DFT results

Q: What does the Bethe-Salpeter equation (on r2SCAN's bands) give for Ca(N3)2 (space group Fddd) (gap: HSE06)?
A: The lowest singlet exciton binding energy from the Bethe–Salpeter equation is 2.107 eV, the energy offset ΔE of the lowest optically bright exciton from the lowest singlet state is 1777 meV, the splitting between the lowest singlet and the first non-dark singlet is 481 meV and the singlet–triplet exchange splitting of the lowest exciton is 1054.4 meV.

Q: What does r2SCAN+DMFT on the frontier bands at 600 K, paramagnetic give for monoclinic HfVO4 (space group C2/m) (bands: r2scan, kelvin: 600)?
A: The paramagnetic gap from DMFT on the frontier bands is 1.6 eV and the single-axis long-lived local moment of the paramagnetic phase with the frontier bands treated in DMFT is 1 μ_B.

Task: estimate the r2SCAN+U result for monoclinic YCr2AsO8 (space group Cm).
Answer: V/N 13.5 A^3/atom

Task: estimate the PBEsol result for orthorhombic BaZn2O3 (space group Cmc21).
Answer: compression modulus 101 GPa

Task: estimate the r²SCAN result for CuSn4S8 (space group F-43m).
Answer: V/N 22.2 A^3/atom

Q: What does r²SCAN give for orthorhombic AgZn2GaS4 (space group Pmn21)?
A: The mass density is 4.41 g/cm3, the energy above the convex hull of competing phases is 8 meV per atom and the energy of cohesion is 3.34 eV/atom.

Q: What does r²SCAN give for cubic CoNi3Si8 (space group Pm-3m)?
A: The V/N is 12.8 A^3/atom.

Q: What does strained cells' levels (r2SCAN, without spin-orbit coupling) give for monoclinic Mo2SbAs3O12 (space group Pm)?
A: The electron DP constant is 2.4 eV.

Q: What does r²SCAN give for orthorhombic Nb3SiC (space group Cmcm)?
A: The formation energy from the elements is -0.71 eV/atom.

Task: estimate the r2SCAN, from the Fermi surface result for orthorhombic Ti4ZnN2 (space group Cmcm).
Answer: average plasma frequency ωp 3.02 eV

Q: What does r²SCAN give for trigonal BaYZn2Ge2 (space group P-3m1)?
A: The net magnetic moment μ is 0.00 μ_B/atom.

Task: estimate the r²SCAN result for Sr3AlN3 (space group P63/m).
Answer: formation energy from the elements -0.97 eV/atom

Q: What does r2SCANh, of the electrons alone, at long wavelengths give for PbZrO4 (space group I41/a)?
A: The n_max − n_min is 0.187 and the refractive index is 2.344.

Q: What does r²SCAN give for monoclinic Sc5O2 (space group C2/c)?
A: The formation energy from the elements is -1.79 eV/atom.

Task: estimate the Meep, on r2SCAN result for cubic Ni21Ga2B6 (space group Fm-3m).
Answer: dense L/S contrast of the mask 94.5 % and mask-induced best-focus difference between two pitches 8.6 nm

Q: What does HSE06 give for orthorhombic Ho5Pt2Te2 (space group Cmce)?
A: The V/N is 25.8 A^3/atom.